| Compound | Case | Functional | Remark | Shortest interfacial Si-Hf bond, adsorbate Si to substrate Hf [Å] | Shortest interfacial H-Hf bond, adsorbate H to substrate Hf [Å] | Shortest interfacial Si-O bond, adsorbate Si to substrate O [Å] | Maximum adsorption-induced Si–H bond length change [Å] | Largest change in Si-Si bond length on adsorption [Å] |
|---|---|---|---|---|---|---|---|---|
| Si2H6/monoclinic HfO2(001) adsorption system, bare surface | molecularly adsorbed at 0.95 per nm² | r²SCAN+rVV10 | the surface is metastable, as it has a lower form; at best metastable, as a reacted form is lower in r2SCAN+rVV10; a bond of the surface opens | 2.94 | 2.04 | 1.70 | 0.220 | -0.004 |